First-principles data

Formula  Space group  System  Functional  Remark  Result
BeHg4Te5  Cm  -  r2SCAN  -  volume 32.5 Å3/atom
RuAl2  I4/mmm  (101) surface, 5.9 Å film  PBEsol+DMFT  -  highest long-lived on-site d-electron moment in the paramagnetic (PM) phase 0.035 μ_B; largest unscreened (instantaneous) d-shell local moment 1.399 μ_B; quasiparticle mass enhancement 1/Z 1.088
Ga$_{3}$AlIn$_{6}$P$_{10}$  C2  -  PBEsol  doubtful: it relaxed to a cell whose proportions differ from the given one's by over 8%  hole effective mass m$_{h}$* harmonically averaged over directions 0.176 m0; In$_{3}$Ga$_{2}$P$_{5}$–In$_{3}$Al$_{2}$P$_{5}$ mixing energy (I$\bar{4}$m2 endmembers as reference) 0.767 meV per atom
AgY$_{4}$SeS$_{2}$  P2/m  tellurium replacing sulfur (Te$_{S}$) (site 2 of 2), 1 out of 8  r2SCAN  -  lattice constant a 7.041 angstrom; unit cell dimension b 3.995 angstrom; unit-cell parameter c 7.099 angstrom; average of the 6 shortest interatomic distances from the doping site 3.010 angstrom; ΔV$_{atom}$/V$_{atom}$ 2.596 %
Zn$_{5}$Zr$_{2}$Sc  I4/mmm  -  PET-MAD-S 1.6 (machine-learned potential)  -  G$_{VRH}$ 32.64 GPa; polycrystalline Young's modulus (Hill) 86.67 GPa; C$_{11}$ 125.3 GPa; C$_{12}$ 52.34 GPa; C$_{13}$ 73.04 GPa; C$_{33}$ 106.0 GPa
VSc$_{2}$C$_{2}$ (010) surface  C2/c  4.8 Å thick film  PBEsol  -  surface formation energy 2.18 J m-2
Zn$_{2}$ZrSc  -  (010) thin film, around 14 Å thick, {110} surface in the parent cubic setting, substitutional Lu on the outermost Sc sites  PBEsol  -  work function φ 3.88 eV
Mg$_{5}$SrP$_{4}$  P$\bar{3}$m1  neutral vacancy on the phosphorus sublattice (V$_{P}$) (7-fold site), supercell size: 40 atoms  PBEsol  doubtful: the k-mesh, or the interpolation on it, may be too coarse  net magnetic moment of the simulation cell (spin only) 0.919 μ_B; maximum local spin moment 0.047 μ_B